DFT results

At the r2SCAN level, an O atom (of a hydroxyl; neighbours Zn at 2.11 Å (which has 3 O), In at 2.16 Å (5 O), Ga at 2.28 Å (5 O); H at 0.965 Å; 0.97 Å from the defect) at interstitial H (charge -1; as a hydroxyl; nearest metals Zn at 2.6 Å, In at 2.7 Å, Ga at 2.7 Å, Zn at 2.8 Å and Ga at 2.9 Å) in low-density amorphous InGaZnO4 (4.75 g/cm³) (remark: such values missed their lab check; a learned potential made the glass; metals trap two of the electrons, and in HSE06 such forms are almost never as stable as charge +1; includes a lasting rearrangement of the glass) shows an oxygen-17 quadrupolar coupling C_Q of -6.74 MHz and a quadrupolar asymmetry parameter ηQ of 0.65.